PET-MAD-S 1.6 (machine-learned potential) run on OS5W2 (C2/m, No. 12) (remark: doubtful: it relaxed to a cell whose proportions differ from the given one's by over 8%) finished: polycrystalline shear modulus in the Voigt-Reuss-Hill approximation = 24.43 GPa, modulus of elasticity (Hill average) = 60.96 GPa, highest Γ-point phonon frequency of the simulation cell = 747.5 cm^-1, mixing energy relative to WO3 and WS3 in the P4/nmm structure = 9.612 meV per atom, Hill-averaged Poisson ratio = 0.248, longitudinal wave velocity of the polycrystalline aggregate = 4.059 km s⁻¹
optPBE-vdW run on Nb3Rh (Pm-3n, No. 223) finished: density of states within about 0.2 eV of the Fermi energy = 0.811 states/eV per atom
HISS+SOC run on Ge2Nb (I4/mmm, No. 139), on the lattice of VGe2 finished: computed band gap Eg = 0.00 eV; vs expt.: unstrained Ge2Nb (CrSi2 type, P6222): band gap 0 eV (metallic, no gap)
DFT (r2SCAN) run on HfAuIn (F-43m), +2% biaxial strain in the (001) plane finished: computed band gap Eg = 0.36 eV
DFT (r2SCAN) run on ordered Al0.5In0.5Pt (Pmm2, No. 25) finished: ΔHf = -0.72 eV atom⁻¹
DFT (r2SCAN) run on Sc4AsS4 (I4/m) finished: ΔHf = -2.04 eV atom⁻¹
DFT (LDA) run on C2NTaTi2 (P3m1, No. 156) finished: volume per atom = 10.0 Å³/atom
SevenNet-0 (machine-learned potential) run on CGe2NbPb2 (I-4m2, No. 119) finished: volume per atom = 24.5 Å³/atom
WC run on zircon-type O4SiTi finished: volume per atom = 9.7 Å³/atom
DFT (r2SCAN) run on N2RbV (Fd-3m, No. 227) (remark: doubtful) finished: directionally averaged hole effective mass (harmonic mean) = 0.290 m_0
PBE0-1/3 run on MnTe (Cmc21), +2.4% uniaxial strain along [100], other dimensions held finished: net magnetization = 0.00 μB/atom
DFT (PBEsol) run on Al3As7Ga2In2 (R3m, No. 160) finished: polycrystalline shear modulus in the Voigt-Reuss-Hill approximation = 35.64 GPa, modulus of elasticity (Hill average) = 90.52 GPa, elastic stiffness constant C11 = 118.4 GPa, elastic stiffness constant C12 = 41.04 GPa, elastic stiffness constant C13 = 35.06 GPa
PET-OMAD-S (machine-learned potential) run on Mg2ScSn (P4/mmm, No. 123) (remark: without LO-TO splitting) finished: ω_max(Γ) = 261 cm^-1
DFT (PBEsol) run on Zr8Co2NiPt (P422) (remark: without LO-TO splitting) finished: ω_max(Γ) = 212 cm^-1
PET-OMAD-S (machine-learned potential) run on NTi4 (Pm-3m, No. 221) finished: longitudinal wave velocity of the polycrystalline aggregate = 6.974 km s⁻¹, transverse wave speed cT in a polycrystalline solid = 3.619 km s⁻¹, Debye temperature ΘD from the average sound velocity = 500.3 K
r²SCAN+SOC run on AuCuRhY (Pmmm, No. 47), on the lattice of YRhAuAg finished: computed band gap Eg = 0.00 eV
HSE06+D3 run on Bi4Sb2Se3 (P-3m1) finished: volume per atom = 30.0 Å³/atom
HLE16 run on Mg6S5Se (P-62m, No. 189) finished: directionally averaged hole effective mass (harmonic mean) = 0.716 m_0
DFT (LDA) run on AlGaIn2Sb4 (Amm2, No. 38) finished: Debye temperature ΘD from the average sound velocity = 231.9 K
hybrid DFT (HSE06) run on Lu4Al3N7 (R3m) finished: computed minimum direct energy gap = 2.089 eV, directionally averaged hole effective mass (harmonic mean) = 0.380 m_0
DFT (r2SCAN) run on CTi6 (Cmmm, No. 65) finished: electron-phonon coupling strength λ = 0.394, electronic MFP λe (T = 300 K) = 2.999 nm
DFT (PBEsol) run on AuNi2Y3 (P4/mmm, No. 123) finished: ΔHf = -0.51 eV atom⁻¹
DFT (PBEsol) run on PbSi4C5 (P3m1) finished: lowest ω_opt(Γ) (< 0 if imaginary) = 78.33 cm^-1
MS0 run on ClLuO4Sb2 (P4/mmm, No. 123) finished: average electron effective mass = 0.27 m_0